When MnCu2Ag2ZnAl2 (space group P4/mmm) (2 + 2 superlattice) is calculated with PET-OMat-S (machine-learned potential), the heat of formation is -0.1 eV per atom.
When TaTiRu2 (space group Pccm) (2 + 2 superlattice) is calculated with r²SCAN, the mass per unit volume is 11.61 g cm⁻³, the average distance from each atom to its closest neighbor is 2.556 Å, the cell parameter a is 6.312 Å, the b is 8.822 Å, the cell length c is 4.429 Å and the average nearest-neighbor distance around Ta (CN = 14) is 2.904 Å.
When Ca2PN3 (space group Cmc21) is calculated with PBEsol+D3(BJ) (remark: doubtful), the effective mass of electrons is 0.84 m₀.
We ran SevenNet-l3i5 (machine-learned potential) on Ti2ON (space group P-62m) (1 + 1 superlattice) and found that its G_VRH is 88.14 GPa, its aggregate Young's modulus Y (VRH) is 225.9 GPa, its second-order elastic constant C11 is 326.4 GPa, its second-order elastic constant C12 is 201.2 GPa, its second-order elastic constant C13 is 49.11 GPa and its second-order elastic constant C33 is 323.4 GPa.
We ran vdW-DF-C09 on LaAlTe2 (space group Pm) and found that its heat of formation is -1.1 eV per atom.
We ran r²SCAN on Mg4Ta2Pd3Pt3 intermetallic (space group P4/mmm) (1 + 1 superlattice) and found that its mass per unit volume is 11.99 g cm⁻³, its average distance from each atom to its closest neighbor is 2.742 Å, its average nearest-neighbor distance around Pt (CN = 12) is 2.822 Å and its average nearest-neighbor distance around Pd (CN = 12) is 2.822 Å.
When ZrTiPt2Ni2Cd2 (space group P-4m2) (2 + 2 superlattice) is calculated with GGA-PBEsol, the mass per unit volume is 11.68 g cm⁻³, the average distance from each atom to its closest neighbor is 2.739 Å, the cell parameter a is 4.121 Å, the cell length c is 14.60 Å, the average nearest-neighbor distance around Ti (CN = 12) is 2.781 Å and the average nearest-neighbor distance around Zr (CN = 12) is 2.832 Å.
When FrZnAs (space group P-6m2) is calculated with HSE, the bulk modulus B0 is 31 GPa.
We ran r2SCAN-L on K2Na2PoTe (space group P4mm) (1 + 1 superlattice) and found that its effective mass of electrons is 0.22 m₀.
When Ba2OTe (space group P4/nmm) is calculated with HSE, the calculated energy band gap is 2.7 eV. Experiment gives it an optical gap of 3.0 eV (approximate value).
When Ba2ZnHgO4 (barium zinc mercury oxide) (space group P21/m) (2 + 2 superlattice) is calculated with GGA-PBEsol, the energy at which optical absorption first reaches 10 per micrometre is 3.231 eV, the power reflection coefficient at 589 nm is 12.68 %, the refractive index n (λ = 589 nm) is 2.106, the extinction coefficient k at 589 nm is 0.000, the refractive index n (λ = 193 nm) is 1.726 and the extinction coefficient k at 193 nm is 1.226.
When MgCdScN (magnesium cadmium scandium nitride) (space group P2/m) (3 + 3 superlattice) is calculated with GGA-PBEsol, the heat of formation is 0.0 eV per atom.